First-principles data

Task: estimate the optB86b-vdW on r²SCAN geometries result for a sodium atom occupying a gold lattice site in cubic AuAl₂ in Fm3̄m, #225 (rich limits from the elemental reference phases or the onset of spontaneous vacancy formation, neglecting secondary compound phases) (remark: not checked against measurements).
Answer: solution energy of Na under Au-rich conditions, relative to bulk Na 4.23 eV and solution energy of Na under Al-rich conditions, relative to bulk Na 2.91 eV

Q: What does PBEsol on r²SCAN geometries give for K_i in amorphous W₃₆Si₁₄N₅₀ (geometry-optimized from the largest cavities, site average) (remark: not checked against measurements; a learned potential made the glass; the glass settled further at some sites)?
A: The solution energy relative to bulk K is -0.25 eV.

Task: estimate the optB86b-vdW on r²SCAN geometries result for Ag on B's site in TaB2 in P6/mmm (remark: not checked against measurements).
Answer: Ag impurity formation energy, referenced to bulk Ag and bulk B 4.66 eV

Task: estimate the optB86b-vdW on r²SCAN geometries result for an interstitial zinc atom in trigonal Ta₂N in P3̄1m, #162 (remark: not checked against measurements; it pushes an atom of N off its site).
Answer: solution energy of Zn relative to bulk Zn 5.33 eV

Q: What does PBEsol on r²SCAN geometries give for a silicon atom occupying a carbon lattice site in cubic NbC in Fm3̄m, #225 (remark: not checked against measurements; the ideal crystal is unstable in this method)?
A: The dissolution energy of Si with bulk Si and diamond as reference states is 3.07 eV.

Task: estimate the DFT (r2SCAN) result for phosphorus trapped by the aluminum vacancy in cubic PtAl₂ in Fm3̄m, #225 (P coordinated by 4 Pt and 6 Al, vacancy formation energy included, P referenced to P2 gas and removed Al to elemental Al) (remark: not checked against measurements).
Answer: solution energy E_sol excluding zero-point energy -0.07 eV and dissolution energy including zero-point vibrational energy -0.05 eV

Task: estimate the PBEsol on r²SCAN geometries result for an interstitial nickel atom in cubic W in Pm3̄n, #223 (remark: not checked against measurements).
Answer: solution energy of Ni relative to bulk Ni 4.68 eV

Q: What does DFT (r2SCAN) give for Ag on Mo's site in MoP in P-6m2 (remark: not checked against measurements)?
A: The Ag impurity formation energy, referenced to bulk Ag and bulk Mo is 3.33 eV.

Task: estimate the RPBE on rescaled r²SCAN geometries result for chlorine trapped by the silicon vacancy in hexagonal Ti₅Si₃ in P6₃/mcm, #193 (Cl with 9 Ti and 2 Si neighbors, incl. vacancy formation, μ_Cl from HCl with H₂ released, μ_Si from pure Si) (remark: not checked against measurements).
Answer: solution energy E_sol excluding zero-point energy 2.81 eV and energy of solution corrected for zero-point vibrations using r2SCAN frequencies 2.80 eV

Task: estimate the RPBE on r²SCAN geometries result for a rhenium atom occupying a tungsten lattice site in cubic WN in Pm3̄m, #221 (remark: not checked against measurements).
Answer: Re impurity formation energy, referenced to bulk Re and bulk W 0.72 eV

Q: What does rev-vdW-DF2 on r²SCAN+rVV10 geometries give for one He atom in amorphous hydrogenated silicon-rich nitride (SiN:H) with 13 atomic percent hydrogen (simulation cell Si₅₂N₅₆H₁₆) (most stable location in one simulation box, center-to-nearest-atom distance in undisturbed glass: 2.14 Å, shortest contact: He···H 2.16 Å) (remark: not checked against measurements; the glass is a bond-switching model)?
A: The E_sol (vs. free gas, < 0 if bound) is 0.06 eV.

Q: What does PBEsol on r²SCAN geometries give for a chromium atom occupying a vanadium lattice site in trigonal V₂N in P3̄1m, #162 (remark: not checked against measurements)?
A: The Cr impurity formation energy, referenced to bulk Cr and bulk V is 0.91 eV.

Task: estimate the PBEsol on r²SCAN geometries result for an interstitial tin atom in tetragonal Nb₄N₃ in I4/mmm, #139 (remark: not checked against measurements).
Answer: solution energy of Sn relative to bulk Sn 7.25 eV

Task: estimate the RPBE on r²SCAN geometries result for Sc on Ti's site in TiC in Fm-3m (rich limits set by the pure elements or spontaneous vacancies, ignoring other compounds) (remark: not checked against measurements).
Answer: solution energy of Sc under Ti-rich conditions, relative to bulk Sc 0.02 eV and solution energy of Sc under C-rich conditions, relative to bulk Sc -0.48 eV

Task: estimate the HSE06 on r²SCAN geometries result for an extra Rh atom in amorphous Al2SiO5 (charge -1, Fermi level at mid-gap, mean over cells' lowest sites) (remark: not checked against measurements; a learned potential made the glass).
Answer: solution energy relative to a free Rh atom -0.81 eV

Task: estimate the DFT (r2SCAN) result for K_i in amorphous WSi₂ (geometry-optimized from the largest cavities, site average) (remark: not checked against measurements; a learned potential made the glass).
Answer: solution energy relative to bulk K 2.90 eV

Q: What does RPBE on r²SCAN geometries give for Os on Nb's site in NbN in P-6m2 (remark: not checked against measurements)?
A: The Os impurity formation energy, referenced to bulk Os and bulk Nb is 4.36 eV.

Q: What does PBEsol on r²SCAN geometries give for Fe on Rh's site in RhAl in Pm-3m (remark: not checked against measurements)?
A: The Fe impurity formation energy, referenced to bulk Fe and bulk Rh is 1.22 eV.

Task: estimate the DFT (r2SCAN) result for an indium atom occupying a ruthenium lattice site in cubic RuTi in Pm3̄m, #221 (remark: not checked against measurements).
Answer: In impurity formation energy, referenced to bulk In and bulk Ru 2.30 eV

Task: estimate the RPBE on r²SCAN geometries result for a cadmium atom occupying a rhodium lattice site in orthorhombic RhSi in Pnma, #62 (remark: not checked against measurements).
Answer: Cd impurity formation energy, referenced to bulk Cd and bulk Rh 2.80 eV

Q: What does RPBE on r²SCAN geometries give for a lithium atom occupying a silicon lattice site in cubic NiSi₂ in Fm3̄m, #225 (rich limits from the elemental reference phases or the onset of spontaneous vacancy formation, neglecting secondary compound phases) (remark: not checked against measurements; may not be converged with the cell's size)?
A: The solution energy of Li under Ni-rich conditions, relative to bulk Li is -1.25 eV and the solution energy of Li under Si-rich conditions, relative to bulk Li is -0.78 eV.

Q: What does RPBE on r²SCAN geometries give for a lanthanum atom occupying a silicon lattice site in orthorhombic ZrSi₂ in Cmcm, #63 (lowest-energy inequivalent site, rich limits bounded by the elemental phases or spontaneous vacancy formation, competing compounds not considered) (remark: not checked against measurements)?
A: The solution energy of La under Zr-rich conditions, relative to bulk La is 2.54 eV and the solution energy of La under Si-rich conditions, relative to bulk La is 3.37 eV.

Task: estimate the r²SCAN+rVV10 result for one N2 molecule in amorphous Na2Si2O5 (at one cell's lowest site, centred 2.85 Å from the nearest atom of the undisturbed glass, closest contact N to Na 2.45 Å) (remark: not checked against measurements; a learned potential made the glass).
Answer: E_sol (vs. free gas, < 0 if bound) -0.19 eV and ΔZPE of dissolution 0.05 eV

Task: estimate the RPBE on r²SCAN geometries result for an iridium atom occupying a tantalum lattice site in hexagonal TaN in P6̄2m, #189 (lowest-energy inequivalent site, rich limits bounded by the elemental phases or spontaneous vacancy formation, competing compounds not considered) (remark: not checked against measurements; may not be converged with the cell's size).
Answer: solution energy of Ir under Ta-rich conditions, relative to bulk Ir 3.67 eV and solution energy of Ir under N-rich conditions, relative to bulk Ir 1.70 eV